First-principles data

- ScTi$_{6}$Sn$_{4}$ (space group #166): r²SCAN Curie temperature T$_{C}$ 222 K, T$_{ord}$ (mean field) 325 K, asymptotic Curie temperature 325 K, bandwidth of spin-wave excitations 294 meV
- Sc$_{4}$Pt$_{2}$AuZn (space group #166): r²SCAN electric field gradient V$_{zz}$ at Pt 2.52 ×10²¹ V/m², electric field gradient asymmetry η at the platinum nucleus 0.00, electric field gradient V$_{zz}$ at Au 1.41 ×10²¹ V/m², electric field gradient asymmetry η at the gold nucleus 0.00, magnitude of C$_{Q}$(Au) 18.7 MHz, highest-frequency Au NQR line 9.36 MHz